r²SCAN+rVV10 gives Pb2Bi2O4Te [I4/mmm, tetragonal] (orbitals: Bi O Pb Te) an area-normalized exfoliation energy of 25.6 meV Å⁻², a Bi s contribution to the monolayer valence band maximum of 0.00 %, a Bi p-orbital character of the VBM in the freestanding monolayer of 0.00 %, an O s contribution to the monolayer valence band maximum of 0.00 %, an O p-orbital character of the VBM in the freestanding monolayer of 0.00 % and a Pb s contribution to the monolayer valence band maximum of 0.00 %.

r²SCAN+rVV10 gives InGa2Te3 [C2/m, monoclinic] an area-normalized exfoliation energy of 14.0 meV Å⁻².